MnN₂Ra (Cmce) by r²SCAN → enthalpy of formation -0.7 eV per atom
La3SiO2N3 (Fmm2) by r²SCAN shifted to the HSE06 gap → n (E ∥ a, λ = 589 nm) 2.55, refractive index at 589 nm for light polarized along b 2.52, index of refraction for c-polarized light (589 nm) 2.53
Dion–Jacobson NdO₇RbTa₂ (P4/mmm) by r²SCAN → per-atom electron population of the occupied Rb(4p) states 6.0, occupied Rb 4p band center relative to the valence band maximum -8.99 eV, per-atom electron population of the occupied Nd(5d) states 1.1, occupied Nd 5d band center relative to the valence band maximum -2.95 eV, per-atom electron population of the occupied Ta(5d) states 2.4, occupied Ta 5d band center relative to the valence band maximum -3.88 eV
Fe7Pt6 (R-3m) by r²SCAN → plasma frequency ωp 4.23 eV, square root of the mean-square Fermi velocity 4.22 ×10⁵ m/s, electrical resistivity times electron MFP 14.7 ×10⁻¹⁶ Ω m², lowest plasma frequency ωp 3.71 eV, largest principal plasma frequency 4.46 eV, electrical resistivity times electron mean free path (ρ·λ) for transport along the best axis 12.8 ×10⁻¹⁶ Ω m²
Al₄NbTi₅ (P4/mmm) by r²SCAN → imaginary part of the dielectric constant due to interband transitions at 3 eV 14, imaginary part of the dielectric constant due to interband transitions at 5 eV 8.1
BaGeSr (Pnma) by r²SCAN → hole effective mass along the b axis 0.10 m_0, hole mass along the a-axis 0.94 m_0, hole effective mass along [001] 1.4 m_0
As₃BiS₆ (P2₁/m) by r²SCAN+rVV10 → effective mass of electrons 0.42 m_0
CrGdIrO₆ (P3̄1c) by r²SCAN+U → VBM offset between the two spin channels 0.32 eV, conduction band edge splitting ΔEc between spin channels 3.19 eV
AlMoTiV (F4̄3m) by r²SCAN → volume magnetization μ0M 0.032 T, P(EF) -18 %
YAg2Sn (Pmmn) by r²SCAN → per-atom electron population of the occupied Sn(5p) states 3.3, normalized first moment of the occupied Sn 5p projected density of states about EF -2.70 eV
germanium(II) oxide (Pca2₁) by r²SCAN+rVV10 → effective mass of electrons 0.95 m_0
Ag₂CaZn₁₀ (Fmmm) by r²SCAN → width of the hyperbolic region 0.00 eV, mean ε2 over 800–2500 nm (interband only, no Drude term) 59